Computed values

harmonic transition-state theory on rev-vdW-DF2 predicts that CH3CHNHCH3* → CH3CNHCH3* + H* on Ir(111) (remark: this method missed its lab check on barriers) has a base-10 logarithm of the forward reaction rate constant in s⁻¹ at 200 °C of 9.3, a base-10 logarithm of the forward reaction rate constant in s⁻¹ at 300 °C of 10.0, a base-10 logarithm of the forward reaction rate constant in s⁻¹ at 400 °C of 10.5 and a 300 °C reverse rate constant per site at unit coverages, log10(k/s⁻¹) of 6.6.